ZnMnF₄ (Pnc2); r2SCAN+U; elastic constant (C11) 141 GPa; elastic constant (C12) 86.5 GPa; elastic constant (C13) 64.3 GPa; elastic constant (C22) 121 GPa; elastic constant (C23) 83.8 GPa; elastic constant (C33) 121 GPa
VO₂ (I4/m); r2SCAN+U shifted to the HSE06 gap; refractive index at 589 nm (across c) 2.47; refractive index at 589 nm (along c) 2.44 [observed: VO2 (P21/c): refractive index 2.76 (at 3400 nm), refractive index 2.51 (at 630 nm)]
C18H18N8NiO2 (P-1); r2SCAN+rVV10; quadrupole coupling size (O) 10.0 MHz; highest NQR line (O) 2.73 MHz
Mg6AgIn5 (Cmmm); r²SCAN; bulk modulus 51 GPa
Ti₃RhC₂ (P6₃/mmc); r²SCAN (remark: metallic, and in good metals electrons carry most of the heat); bulk over shear modulus 2.30; longitudinal sound speed 7.43 km/s; transverse sound speed 3.90 km/s; mean sound speed 4.36 km/s; Debye temperature 569 K; minimum lattice thermal conductivity 1.6 W/(m K)
Tl₃NpBr₆ (P2₁/c); r2SCAN+U; electrons per atom (filled shells, Tl 6s) 2.0; band centre from the valence band top (filled shells, Tl 6s) -4.31 eV; electrons per atom (filled shells, Tl 6p) 0.7; electrons per atom (filled shells, Np 6d) 1.7; electrons per atom (filled shells, Np 5f) 4.2; band centre from the valence band top (filled shells, Np 5f) -0.39 eV
CsMgInCl6 (P312); r2SCAN+rVV10; volume 31.6 Å³/atom
HfCr₂Al₄ (I4/mmm); r²SCAN; quadrupole coupling size (Cr) 11.0 MHz; highest NQR line (Cr) 5.49 MHz; field gradient Vzz (Al) 0.83 ×10²¹ V/m²; field gradient's asymmetry (Al) 0.98; quadrupole coupling size (Al) 2.93 MHz; highest NQR line (Al) 0.778 MHz
Ba₃NiGe₂O₈ (P3̄m1); r2SCAN+U; hole mass (in the ab plane) 4.7 m_e; hole mass (along c) 6.7 m_e
Sr₂CePuN₄ (P2/m); r²SCAN; sizes of spin moments (with spin-orbit coupling, Pu) 3.50 μB
delafossite CuScO₂ (R3̄m); r²SCAN; mean Bader basin volume (Cu) 16.3 Å³; mean Bader basin volume (Sc) 8.4 Å³; mean Bader basin volume (O) 13.1 Å³
La8As3PSe4 (R-3m); r2SCAN+rVV10; plasma frequency 3.89 eV; rms Fermi velocity 6.48 ×10⁵ m/s; resistivity times mean free path 22.2 ×10⁻¹⁶ Ω m²; lowest plasma frequency 3.77 eV; highest plasma frequency 3.94 eV; resistivity times mean free path along best axis 21.8 ×10⁻¹⁶ Ω m²
TiAuZn (P6₃/mmc); r²SCAN; resistivity times mean free path along worst axis 22.8 ×10⁻¹⁶ Ω m²
ReH₆Cl₁₂ (P1̄); r2SCAN+rVV10; mean Bader basin volume (Re) 11.7 Å³; mean Bader basin volume (H) 3.7 Å³; mean Bader basin volume (Cl) 30.0 Å³
Cs10Te4Se (I4/m); r2SCAN+rVV10 shifted to the HSE06 gap; refractive index at long wavelengths 1.90; electronic permittivity 3.62; refractive index at 589 nm 2.02; birefringence at long wavelengths 0.000; birefringence at 589 nm 0.000; onset of direct absorption at 1 per μm 3.14 eV
ZnNiFeO(PO4)2 (Pnma); r2SCAN+U; quadrupole coupling size (Ni) 12.7 MHz; highest NQR line (Ni) 6.61 MHz; field gradient Vzz (Fe) 1.58 ×10²¹ V/m²; field gradient's asymmetry (Fe) 0.23